Computed values

Formula & System & Method & Remark & Result \\
\hline
H$_2$* → 2H* step on Ru(10$\bar{1}$5) precovered with 2,4-dimethylpentadienyl (dmpd) at 1.8 per nm² & 1.69 nm² cell, dmpd: 2,4-dimethylpentadienyl & RPBE//rev-vdW-DF2 & any barrier to entering the layer is left out & E$_{TS}$ relative to the gas-phase reactant -0.31 eV \\
MoO$_2$Cl$_2$(ads) → MoO$_2$Cl(ads) + Cl(ads) on Mo(321) at a NH precoverage of 12.6 nm⁻² & cell cross-section 1.11 nm^2 & r2SCAN+rVV10//rev-vdW-DF2 & the same calculation in rev-vdW-DF2 missed its lab check on clean surfaces' barriers; the saddle has no imaginary mode on a rigid slab & E$_{TS}$ relative to the gas-phase reactant -3.85 eV \\
reaction IrCp(CO)2* → Ir(CO)2* + (Cp)* on Ir(111) precovered with 5.6 CO per nm² & cell cross-section 1.61 nm^2 & rev-vdW-DF2 & this method missed its lab check on clean surfaces' barriers & E$_{TS}$ relative to the gas-phase reactant -1.98 eV; TS energy shift, covered minus clean surface, gas-referenced 1.17 eV \\